First-principles data

Formula, Functional, Remark, Distance to the nearest Cu atom (at its lowest site) [Å], Height above the clean surface's outermost atom (at its lowest site) [Å], Bader charge (at its lowest site) [e], Magnitude of its Hirshfeld spin moment (at its lowest site) [μB]
a single Ru adatom on Cu(111) with Sn in a quarter of its top layer, r²SCAN+rVV10, functionals disagree on its spin; the added element's arrangement is assumed, 2.46, 1.15, -0.06, 2.03
isolated Mo atom adsorbed on Ir(111) covered by two pseudomorphic Cu overlayers, r²SCAN+rVV10, "the adatom is metastable, as it's lower once it enters or rearranges the surface; functionals disagree on its spin; the added element's arrangement is assumed", 2.46, 1.33, 0.41, 3.55